With PBEsol on HSE06 geometries, we obtain for the vacancy-carbon pair (Vac<sub>O</sub>–C<sub>O</sub>) in c-In<sub>2</sub>O<sub>3</sub> (charge +1, spin 1/2, about C1 symmetry, nucleus: O with 4 In at 2.15 to 2.30 Å, 2.95 Å from the atom with the most spin) (remark: this charge is never the stable one) an isotropic ¹⁷O HFCC of -23.0 MHz, a ¹⁷O anisotropic hfi parameter (A∥ − a)/2 of -9.30 MHz, a ¹⁷O NQCC of 2.98 MHz and a spin density integrated over the atom's Voronoi cell of 0.056 electrons. Calculations on Al–Ge co-doped polar o-phase Hf<sub>0.5</sub>Zr<sub>0.5</sub>O<sub>2</sub> (Pca2_1) with Al on 6.25% and Ge on 3.12% of cation sites, compensated by vacancies on 1.56% of O sites (fully relaxed Zr<sub>15</sub>Hf<sub>14</sub>Al<sub>2</sub>GeO<sub>63</sub> supercell, one special quasi-random structure) with DFT (PBEsol) yield a mean static relative permittivity at constant strain of 28.2, a clamped static relative permittivity along a (long axis) of 21.0, a static dielectric constant along b at fixed strain of 28.2 and an ε<sub>33</sub>^S (static, polar axis c) of 35.4. With r2SCAN+rVV10, we obtain for thiophene adsorbed on Si(100)-(2×1), with one Cl on each dimer atom (0.85 intact molecules per nm²) (remark: not checked against measurements) an adsorbate binding energy E<sub>b</sub> (more negative = stronger binding) of -0.28 eV. Calculations on a Zn atom (bonded to 4 O; 2.51 Å from the defect) at interstitial H (charge -1; as H on metal; nearest metals Zn at 1.8 Å, In at 1.9 Å, Zn at 2.5 Å, In at 3.4 Å and Zn at 3.5 Å) in amorphous phase of InGaZnO<sub>4</sub> (3 K/ps quench) with LAK on r2SCAN geometries (remark: such values missed their lab check; a learned potential made the glass; usually not the lowest form at this charge; includes a lasting rearrangement of the glass) yield a nuclear quadrupole coupling constant C_Q of ⁶⁷Zn of -16.1 MHz.